CsO₁₂P₃Th₂ (space group C2/c), conduction electrons; r2SCAN + spin-orbit coupling (remark: The electrons are so heavy that they may hop rather than move in bands, which the calculation assumes); Seebeck coefficient (1e+18 cm⁻³ doping, 600 K): -824 μV K⁻¹; Seebeck coefficient (1e+19 cm⁻³ doping, 600 K): -626 μV K⁻¹; Seebeck coefficient (1e+20 cm⁻³ doping, 600 K): -427 μV K⁻¹; Seebeck coefficient (1e+21 cm⁻³ doping, 600 K): -226 μV K⁻¹
post-perovskite CaO₃Sn, conduction electrons; HSE06 + spin-orbit coupling; Seebeck coefficient (1e+18 cm⁻³ doping, 600 K): -448 μV K⁻¹; Seebeck coefficient (1e+19 cm⁻³ doping, 600 K): -254 μV K⁻¹; Seebeck coefficient (1e+20 cm⁻³ doping, 600 K): -94 μV K⁻¹
AlO₄V (space group C222₁), conduction electrons; r2SCAN + spin-orbit coupling; Seebeck coefficient (1e+18 cm⁻³ doping, 600 K): -818 μV K⁻¹; Seebeck coefficient (1e+19 cm⁻³ doping, 600 K): -619 μV K⁻¹; Seebeck coefficient (1e+20 cm⁻³ doping, 600 K): -421 μV K⁻¹; Seebeck coefficient (1e+21 cm⁻³ doping, 600 K): -224 μV K⁻¹
ordered Ag₂Te₀.₇₅Se₀.₂₅ (space group P1), valence-band holes; HSE06 + spin-orbit coupling; Seebeck coefficient (1e+18 cm⁻³ doping, 600 K): 528 μV K⁻¹; Seebeck coefficient (1e+19 cm⁻³ doping, 600 K): 425 μV K⁻¹; Seebeck coefficient (1e+20 cm⁻³ doping, 600 K): 231 μV K⁻¹; Seebeck coefficient (1e+21 cm⁻³ doping, 600 K): 65 μV K⁻¹
Sr7CaPd2O12 (space group R32), holes; HSE06 + spin-orbit coupling; Seebeck coefficient (1e+18 cm⁻³ doping, 600 K): 710 μV K⁻¹; Seebeck coefficient (1e+19 cm⁻³ doping, 600 K): 512 μV K⁻¹; Seebeck coefficient (1e+20 cm⁻³ doping, 600 K): 318 μV K⁻¹; Seebeck coefficient (1e+21 cm⁻³ doping, 600 K): 151 μV K⁻¹
S₂Se₃Sr₆Te (space group C2/m), valence-band holes; HSE06 + spin-orbit coupling; Seebeck coefficient (1e+18 cm⁻³ doping, 600 K): 543 μV K⁻¹; Seebeck coefficient (1e+19 cm⁻³ doping, 600 K): 347 μV K⁻¹; Seebeck coefficient (1e+20 cm⁻³ doping, 600 K): 168 μV K⁻¹; Seebeck coefficient (1e+21 cm⁻³ doping, 600 K): 49 μV K⁻¹
Cs3SiF7 (space group P4/mbm), holes; HSE06 + spin-orbit coupling; Seebeck coefficient (1e+18 cm⁻³ doping, 600 K): 832 μV K⁻¹; Seebeck coefficient (1e+19 cm⁻³ doping, 600 K): 634 μV K⁻¹; Seebeck coefficient (1e+20 cm⁻³ doping, 600 K): 435 μV K⁻¹; Seebeck coefficient (1e+21 cm⁻³ doping, 600 K): 234 μV K⁻¹
H₂O₆Se₂Sr (space group P1̄), valence-band holes; r2SCAN + spin-orbit coupling; Seebeck coefficient (1e+18 cm⁻³ doping, 600 K): 722 μV K⁻¹; Seebeck coefficient (1e+19 cm⁻³ doping, 600 K): 524 μV K⁻¹; Seebeck coefficient (1e+20 cm⁻³ doping, 600 K): 327 μV K⁻¹; Seebeck coefficient (1e+21 cm⁻³ doping, 600 K): 142 μV K⁻¹
delafossite CuGaO₂, conduction electrons; r2SCAN + spin-orbit coupling; Seebeck coefficient (1e+18 cm⁻³ doping, 600 K): -495 μV K⁻¹; Seebeck coefficient (1e+19 cm⁻³ doping, 600 K): -299 μV K⁻¹; Seebeck coefficient (1e+20 cm⁻³ doping, 600 K): -125 μV K⁻¹
sillimanite (Al₂O₅Si) (space group Pnma), conduction electrons; HSE06 + spin-orbit coupling; Seebeck coefficient (1e+18 cm⁻³ doping, 600 K): -473 μV K⁻¹; Seebeck coefficient (1e+19 cm⁻³ doping, 600 K): -278 μV K⁻¹; Seebeck coefficient (1e+20 cm⁻³ doping, 600 K): -110 μV K⁻¹
GaSi3C3N (space group Pm), holes; r2SCAN + spin-orbit coupling; Seebeck coefficient (1e+18 cm⁻³ doping, 600 K): 616 μV K⁻¹; Seebeck coefficient (1e+19 cm⁻³ doping, 600 K): 420 μV K⁻¹; Seebeck coefficient (1e+20 cm⁻³ doping, 600 K): 237 μV K⁻¹; Seebeck coefficient (1e+21 cm⁻³ doping, 600 K): 110 μV K⁻¹
Mg2OsH6 (space group Fm-3m), holes; HSE06 + spin-orbit coupling (remark: The holes are so heavy that they may hop rather than move in bands, which the calculation assumes); Seebeck coefficient (1e+18 cm⁻³ doping, 600 K): 868 μV K⁻¹; Seebeck coefficient (1e+19 cm⁻³ doping, 600 K): 670 μV K⁻¹; Seebeck coefficient (1e+20 cm⁻³ doping, 600 K): 472 μV K⁻¹; Seebeck coefficient (1e+21 cm⁻³ doping, 600 K): 274 μV K⁻¹
O₆ScY₃ (space group R3̄), valence-band holes; HSE06 + spin-orbit coupling (remark: The holes are so heavy that they may hop rather than move in bands, which the calculation assumes); Seebeck coefficient (1e+18 cm⁻³ doping, 600 K): 840 μV K⁻¹; Seebeck coefficient (1e+19 cm⁻³ doping, 600 K): 642 μV K⁻¹; Seebeck coefficient (1e+20 cm⁻³ doping, 600 K): 443 μV K⁻¹; Seebeck coefficient (1e+21 cm⁻³ doping, 600 K): 246 μV K⁻¹
Zn4Se3S (space group P-43m), electrons; r2SCAN + spin-orbit coupling; Seebeck coefficient (1e+18 cm⁻³ doping, 600 K): -339 μV K⁻¹; Seebeck coefficient (1e+19 cm⁻³ doping, 600 K): -158 μV K⁻¹; Seebeck coefficient (1e+20 cm⁻³ doping, 600 K): -48 μV K⁻¹
C₅H₄Cl₂Cu₃N₃ (space group P2₁/m), valence-band holes; HSE06 + spin-orbit coupling (remark: The holes are so heavy that they may hop rather than move in bands, which the calculation assumes); Seebeck coefficient (1e+18 cm⁻³ doping, 600 K): 785 μV K⁻¹; Seebeck coefficient (1e+19 cm⁻³ doping, 600 K): 587 μV K⁻¹; Seebeck coefficient (1e+20 cm⁻³ doping, 600 K): 388 μV K⁻¹; Seebeck coefficient (1e+21 cm⁻³ doping, 600 K): 183 μV K⁻¹
GeSc₂Se₄ (space group Fd3̄m), conduction electrons; r2SCAN + spin-orbit coupling (remark: The undoped crystal's own electrons and holes change the coefficient by 10 μV/K or more up to 10¹⁸ per cm³ at 600 K and up to 10¹⁹ at 900 K, and the second set's often at heavier doping and lower temperature too. Those values, of which some even have their sign reversed, hang on the gap, and on giving electrons and holes the same relaxation time. r2SCAN usually makes a gap too narrow. HSE06 gives these bands a gap of 1.19 eV); Seebeck coefficient (1e+18 cm⁻³ doping, 600 K): -684 μV K⁻¹; Seebeck coefficient (1e+19 cm⁻³ doping, 600 K): -518 μV K⁻¹; Seebeck coefficient (1e+20 cm⁻³ doping, 600 K): -324 μV K⁻¹; Seebeck coefficient (1e+21 cm⁻³ doping, 600 K): -145 μV K⁻¹
B2S2O9 (space group C2), holes; HSE06 + spin-orbit coupling; Seebeck coefficient (1e+18 cm⁻³ doping, 600 K): 795 μV K⁻¹; Seebeck coefficient (1e+19 cm⁻³ doping, 600 K): 597 μV K⁻¹; Seebeck coefficient (1e+20 cm⁻³ doping, 600 K): 399 μV K⁻¹; Seebeck coefficient (1e+21 cm⁻³ doping, 600 K): 208 μV K⁻¹
BeLiP (space group P4/nmm), valence-band holes; HSE06 + spin-orbit coupling; Seebeck coefficient (1e+18 cm⁻³ doping, 600 K): 642 μV K⁻¹; Seebeck coefficient (1e+19 cm⁻³ doping, 600 K): 444 μV K⁻¹; Seebeck coefficient (1e+20 cm⁻³ doping, 600 K): 248 μV K⁻¹; Seebeck coefficient (1e+21 cm⁻³ doping, 600 K): 83 μV K⁻¹
GeO₆Ti₂ (space group P4₂/mnm), valence-band holes; r2SCAN + spin-orbit coupling; Seebeck coefficient (1e+18 cm⁻³ doping, 600 K): 658 μV K⁻¹; Seebeck coefficient (1e+19 cm⁻³ doping, 600 K): 460 μV K⁻¹; Seebeck coefficient (1e+20 cm⁻³ doping, 600 K): 265 μV K⁻¹; Seebeck coefficient (1e+21 cm⁻³ doping, 600 K): 98 μV K⁻¹
PRuSc (space group P6̄2m), conduction electrons; r2SCAN + spin-orbit coupling (remark: The undoped crystal's own electrons and holes change the coefficient by 10 μV/K or more up to 10²¹ per cm³ at 300 K, up to 10²¹ at 600 K and up to 10²¹ at 900 K, and the second set's often at heavier doping and lower temperature too. Those values, of which some even have their sign reversed, hang on the overlap, and on giving electrons and holes the same relaxation time. r2SCAN can close a real gap. HSE06 gives these bands no gap); Seebeck coefficient (1e+18 cm⁻³ doping, 600 K): -1 μV K⁻¹; Seebeck coefficient (1e+19 cm⁻³ doping, 600 K): -1 μV K⁻¹; Seebeck coefficient (1e+20 cm⁻³ doping, 600 K): -1 μV K⁻¹; Seebeck coefficient (1e+21 cm⁻³ doping, 600 K): 1 μV K⁻¹
CuScSe₃Sr (space group P2₁/m), conduction electrons; HSE06 + spin-orbit coupling; Seebeck coefficient (1e+18 cm⁻³ doping, 600 K): -558 μV K⁻¹; Seebeck coefficient (1e+19 cm⁻³ doping, 600 K): -360 μV K⁻¹; Seebeck coefficient (1e+20 cm⁻³ doping, 600 K): -164 μV K⁻¹; Seebeck coefficient (1e+21 cm⁻³ doping, 600 K): -31 μV K⁻¹
Ag₂BFO₂ (space group Cmcm), conduction electrons; r2SCAN + spin-orbit coupling; Seebeck coefficient (1e+18 cm⁻³ doping, 600 K): -557 μV K⁻¹; Seebeck coefficient (1e+19 cm⁻³ doping, 600 K): -360 μV K⁻¹; Seebeck coefficient (1e+20 cm⁻³ doping, 600 K): -174 μV K⁻¹; Seebeck coefficient (1e+21 cm⁻³ doping, 600 K): -50 μV K⁻¹
MoN₃Y (space group Ama2), valence-band holes; HSE06 + spin-orbit coupling; Seebeck coefficient (1e+18 cm⁻³ doping, 600 K): 749 μV K⁻¹; Seebeck coefficient (1e+19 cm⁻³ doping, 600 K): 551 μV K⁻¹; Seebeck coefficient (1e+20 cm⁻³ doping, 600 K): 354 μV K⁻¹; Seebeck coefficient (1e+21 cm⁻³ doping, 600 K): 163 μV K⁻¹
AlGaMgTe₄ (space group I4̄), valence-band holes; HSE06 + spin-orbit coupling; Seebeck coefficient (1e+18 cm⁻³ doping, 600 K): 620 μV K⁻¹; Seebeck coefficient (1e+19 cm⁻³ doping, 600 K): 423 μV K⁻¹; Seebeck coefficient (1e+20 cm⁻³ doping, 600 K): 235 μV K⁻¹; Seebeck coefficient (1e+21 cm⁻³ doping, 600 K): 86 μV K⁻¹
LiS₂Sc (space group R3̄m), valence-band holes; r2SCAN + spin-orbit coupling; Seebeck coefficient (1e+18 cm⁻³ doping, 600 K): 695 μV K⁻¹; Seebeck coefficient (1e+19 cm⁻³ doping, 600 K): 498 μV K⁻¹; Seebeck coefficient (1e+20 cm⁻³ doping, 600 K): 304 μV K⁻¹; Seebeck coefficient (1e+21 cm⁻³ doping, 600 K): 127 μV K⁻¹
AgGa₅Te₈ (space group C2), valence-band holes; HSE06 + spin-orbit coupling; Seebeck coefficient (1e+18 cm⁻³ doping, 600 K): 528 μV K⁻¹; Seebeck coefficient (1e+19 cm⁻³ doping, 600 K): 352 μV K⁻¹; Seebeck coefficient (1e+20 cm⁻³ doping, 600 K): 190 μV K⁻¹; Seebeck coefficient (1e+21 cm⁻³ doping, 600 K): 58 μV K⁻¹
Na3SbO4 (space group P2/c), electrons; r2SCAN + spin-orbit coupling; Seebeck coefficient (1e+18 cm⁻³ doping, 600 K): -468 μV K⁻¹; Seebeck coefficient (1e+19 cm⁻³ doping, 600 K): -274 μV K⁻¹; Seebeck coefficient (1e+20 cm⁻³ doping, 600 K): -107 μV K⁻¹
IrPSr (space group P2₁3), valence-band holes; r2SCAN + spin-orbit coupling (remark: The undoped crystal's own electrons and holes change the coefficient by 10 μV/K or more up to 10²¹ per cm³ at 300 K, up to 10²¹ at 600 K and up to 10²¹ at 900 K, and the second set's often at heavier doping and lower temperature too. Those values hang on the overlap, and on giving electrons and holes the same relaxation time. r2SCAN can close a real gap. HSE06 gives these bands no gap); Seebeck coefficient (1e+18 cm⁻³ doping, 600 K): 6 μV K⁻¹; Seebeck coefficient (1e+19 cm⁻³ doping, 600 K): 6 μV K⁻¹; Seebeck coefficient (1e+20 cm⁻³ doping, 600 K): 6 μV K⁻¹; Seebeck coefficient (1e+21 cm⁻³ doping, 600 K): 7 μV K⁻¹
Cl₄GaLi (space group P2₁/c), conduction electrons; HSE06 + spin-orbit coupling; Seebeck coefficient (1e+18 cm⁻³ doping, 600 K): -525 μV K⁻¹; Seebeck coefficient (1e+19 cm⁻³ doping, 600 K): -328 μV K⁻¹; Seebeck coefficient (1e+20 cm⁻³ doping, 600 K): -148 μV K⁻¹; Seebeck coefficient (1e+21 cm⁻³ doping, 600 K): -41 μV K⁻¹
Mg(H2PO4)2·2H2O (space group P21/c), electrons; r2SCAN + spin-orbit coupling; Seebeck coefficient (1e+18 cm⁻³ doping, 600 K): -494 μV K⁻¹; Seebeck coefficient (1e+19 cm⁻³ doping, 600 K): -298 μV K⁻¹; Seebeck coefficient (1e+20 cm⁻³ doping, 600 K): -124 μV K⁻¹
La₃P₅Ti (space group P6₃/mcm), valence-band holes; r2SCAN + spin-orbit coupling (remark: The undoped crystal's own electrons and holes change the coefficient by 10 μV/K or more up to 10²¹ per cm³ at 300 K, up to 10²¹ at 600 K and up to 10²¹ at 900 K, and the second set's often at heavier doping and lower temperature too. Those values hang on the overlap, and on giving electrons and holes the same relaxation time. r2SCAN can close a real gap. HSE06 gives these bands no gap); Seebeck coefficient (1e+18 cm⁻³ doping, 600 K): 20 μV K⁻¹; Seebeck coefficient (1e+19 cm⁻³ doping, 600 K): 19 μV K⁻¹; Seebeck coefficient (1e+20 cm⁻³ doping, 600 K): 19 μV K⁻¹; Seebeck coefficient (1e+21 cm⁻³ doping, 600 K): 12 μV K⁻¹
CoSc7Br12 (space group R-3), holes; r2SCAN + spin-orbit coupling (remark: The undoped crystal's own electrons and holes change the coefficient by 10 μV/K or more up to 10¹⁹ per cm³ at 300 K, up to 10²¹ at 600 K and up to 10²¹ at 900 K, and the second set's often at heavier doping and lower temperature too. Those values hang on the gap, and on giving electrons and holes the same relaxation time. r2SCAN usually makes a gap too narrow. HSE06 gives these bands a gap of 0.64 eV); Seebeck coefficient (1e+18 cm⁻³ doping, 600 K): 157 μV K⁻¹; Seebeck coefficient (1e+19 cm⁻³ doping, 600 K): 160 μV K⁻¹; Seebeck coefficient (1e+20 cm⁻³ doping, 600 K): 182 μV K⁻¹; Seebeck coefficient (1e+21 cm⁻³ doping, 600 K): 168 μV K⁻¹